{"compound": "monoclinic HfO2", "space_group": "P21/c", "system": "W on Hf's site, net spin 2 μB at charge 0 and 3 μB at charge -1", "method": "DD-r2SCAN", "remark": "such barriers missed their lab check, and real ones can be far lower", "ΔEb for electron capture, q = 0 (classical, from potential energy curves along the configuration coordinate) [eV]": 0.01, "Eb (Marcus), electron capture, q = 0 [eV]": 0.00}